(110)-oriented GeTi surface (Pnma) / r²SCAN / surface energy γ: 1.42 J/m²
maximum microcline (AlKO8Si3), (001)-oriented surface / r²SCAN / surface energy γ: 1.23 J/m²
(0001)-oriented DyKO2 surface (R-3m) / r²SCAN / surface energy γ: 0.78 J/m²
(302)-oriented BaS4Y2 surface (Pnma) / r²SCAN+rVV10 / surface energy γ: 0.95 J/m²
(111)-oriented ordered GaSb0.125As0.875 surface (F-43m) / r²SCAN (remark: may be polar) / surface energy γ: 0.99 J/m²
(100)-oriented Ga35N36Ru surface (Cm) / r²SCAN / surface energy γ: 1.73 J/m²
(20-25)-oriented CdGa4SSb4 surface (R3m) / r²SCAN+rVV10 / surface energy γ: 0.73 J/m²
LaNi4(AsO3)(AsO5)(AsO4) (P1), (010) surface / r²SCAN+U+rVV10 / surface energy γ: 0.96 J/m²
(100)-oriented Cu2Ga3Y surface (C2/m) / r²SCAN+rVV10 / surface energy γ: 1.53 J/m²
(100)-oriented O10Sn3Ti2 surface (Cmm2) / r²SCAN+rVV10 / surface energy γ: 1.27 J/m²
(10-11)-oriented Ba2Pd7 surface (R-3m) / r²SCAN / surface energy γ: 1.08 J/m²
(100)-oriented Cu23Sn6 surface (Fm-3m) / r²SCAN / surface energy γ: 1.16 J/m²